Simulation summary

compound & symmetry & system & method & result \\
\hline
TaNb2VN4 & Pmm2 & +1% biaxial strain in the (001) plane & PBEsol & V/N 10.3 Å^3/atom \\
SrCuSe$_2$ & #63 & +2.4% biaxial strain in the (001) plane & PBEsol+DMFT & largest paramagnetic-state d-shell local moment at long times 0.006 Bohr magnetons; largest equal-time local magnetic moment of any d shell 0.420 Bohr magnetons; QP mass enhancement 1.006 \\
Cu$_2$MnHfS$_4$ & #121 & +2% biaxial strain in the (010) plane & PBEsol & magnetization M 0.00 μB per atom \\
Ti$_5$Cu$_6$Al & #71 & - & r2SCAN+rVV10 & V/N 13.9 Å^3/atom \\
Ni2PbGa2 & P63/mmc & - & PBEsol & formation energy -0.13 eV/atom \\
TiMoCo$_8$Al$_2$ & #156 & - & SevenNet-l3i5 (machine-learned potential) & elastic tensor component C$_{44}$ 28.94 GPa; Poisson's ratio (Voigt–Reuss–Hill average) 0.377; longitudinal acoustic velocity (polycrystalline average) 5.804 km s⁻¹; transverse sound velocity v$_t$ of the polycrystalline aggregate 2.579 km s⁻¹; θ$_D$^el 376.9 K \\
Ca2CdSeO6 & Fm-3m & - & PBEsol & V/N 12.2 Å^3/atom \\
Sr$_4$Bi$_2$S & #139 & - & r²SCAN & V/N 38.0 Å^3/atom \\